Computed values

r2SCAN predicts that CsSi27Sb3 [No. 162] has a V/N of 22.9 Å³/atom. r2SCAN+rVV10 gives SrN4 [No. 141] a theoretical energy band gap of 0.00 eV. HSE06 gives In9CsAs8Te2 [No. 119] a theoretical direct gap E_g^dir of 0.48 eV and a theoretical band gap including spin-orbit coupling of 0.40 eV. r2SCANh gives IrGa6In7Ag14O28 [No. 147] a D_calc of 7.51 g/cm^3 and a signed distance to the hull of all other phases (positive above) of 50 meV atom⁻¹. r2SCAN predicts that the AgAc2LiO4(10-1) surface [No. 4] has a surface energy per unit area of 0.76 J m⁻². r2SCAN predicts that Cd3Pd4Mn [No. 11] has a ΔH_f of -0.46 eV per atom. r2SCANh predicts that MoYO3 [No. 62] has a ΔH_f of -2.86 eV per atom. r2SCAN+rVV10 predicts that the Mg4K3Cs2F13(100) surface [No. 139] has a valence band maximum below the vacuum level of 6.57 eV. r2SCAN gives Ti3PbC2 [P63/mmc] a V/N of 13.7 Å³/atom. RPBE gives the CoNi4LiO6(131) surface [No. 12] an E_ads(H) from RPBE of -0.33 eV. r2SCAN predicts that Co3Y2Si6 [No. 164] has a D_calc of 5.25 g/cm^3, a signed distance to the hull of all other phases (positive above) of 1 meV atom⁻¹, a cohesive energy of 5.25 eV per atom and a density of states at the Fermi energy of 0.32 per eV per atom. HSE06 predicts that NaLi3CdGe2TeSe6 [Cc] has a theoretical energy band gap of 2.72 eV. r2SCAN gives SrLi2Br4 [No. 91] a D_calc of 3.43 g/cm^3, a signed distance to the hull of all other phases (positive above) of 35 meV atom⁻¹ and a cohesive energy of 3.47 eV per atom. r2SCAN gives the CuMg2(101) surface [No. 70] an E_vac − E_F of 3.89 eV. r2SCAN+U+rVV10 gives the FeBi3O7(100) surface [No. 4] a surface energy per unit area of 0.79 J m⁻². r2SCAN gives Ta2ReSn [P4/nmm] a D_calc of 14.51 g/cm^3, a signed distance to the hull of all other phases (positive above) of 184 meV atom⁻¹, a cohesive energy of 6.80 eV per atom and a density of states at the Fermi energy of 0.61 per eV per atom. r2SCAN gives the Ta7Zr10C16O2(0001) surface [No. 164] an E_vac − E_F of 5.18 eV. r2SCAN gives MnP-type PdSi [Pnma] a net spin moment of 0.00 μ_B/atom. MS2 gives H in an interstitial position (H_i) in TiZr2MgN4 [No. 166] a Δμ_tot of the cell upon incorporation of a single H atom of 0.00 μ_B. r2SCAN predicts that Cr2VC [No. 63] has a bulk modulus B of 302 GPa. r2SCAN gives La3InHf5Se3S10 [C2/m] a ΔH_f of -1.91 eV per atom. r2SCAN+rVV10 predicts that Ru3GaAs2 [P212121] has a D_calc of 9.91 g/cm^3, a signed distance to the hull of all other phases (positive above) of 106 meV atom⁻¹, a cohesive energy of 5.11 eV per atom and a density of states at the Fermi energy of 0.28 per eV per atom. r2SCAN predicts that NdWN3 [Pca21] (remark: 4f levels left out) has a theoretical energy band gap of 1.49 eV. r2SCAN+rVV10 gives BiNaTe2 [No. 227] a D_calc of 6.30 g/cm^3, a signed distance to the hull of all other phases (positive above) of -60 meV atom⁻¹ and a cohesive energy of 2.81 eV per atom.